{"compound": "Co2Au10In3Sn", "space_group": "Cm", "method": "DFT (PBEsol)", "remark": "doubtful: the cell and its end members may not have kept one structure", "ΔE_mix vs. Pm CoAu₅In₂ and Pm CoAu₅Sn₂ [meV atom⁻¹]": 0.827}
{"compound": "CoAu5InSn", "space_group": "Pm", "method": "HSE06 hybrid DFT", "remark": "doubtful: it includes the strain energy of another functional's geometry", "ΔE_mix vs. Pm CoAu₅In₂ and Pm CoAu₅Sn₂ [meV atom⁻¹]": -20.88}